GGA-PBE gives the point defect Al_Zr in Zr2GeSiO8 in P-4m2, #115 (1 in 4) (remark: doubtful: it includes the strain energy of another functional's geometry) a ΔE_sub of 4.13 eV.

As measured, Cd (phase not stated) has a mean surface energy of 0.675 J/m² (563 to 573 K). PBEsol+D3(BJ) predicts that the (0001) surface of hcp Cd in P63/mmc (10.6 Å film) (remark: doubtful: it includes the strain energy of another functional's geometry) has a specific surface energy of 0.71 J m⁻².

SevenNet-l3i5 (machine-learned potential) predicts that a neutral Se vacancy (next to 3 W) in WVSe4 in P-6m2 (24-atom cell, from the pure elements) (remark: doubtful: it includes the strain energy of another functional's geometry) has a defect formation energy of 2.27 eV.

GGA-PBEsol gives the point defect V_N^{0} in HfN in P63/mmc, #194 (36-atom cell, N-rich) (remark: doubtful) a defect formation energy of 3.83 eV.